Calculated properties

Within LAK, CsLiTa$_2$O$_6$ (Pmm2) (remark: doubtful: it includes the strain energy of another functional's geometry) is found to have a formation energy of -2.90 eV/atom.
SiGe (I$\bar{4}$m2) was studied in PET-MAD-S 1.6 (machine-learned potential), where its formation energy equals 0.00 eV/atom.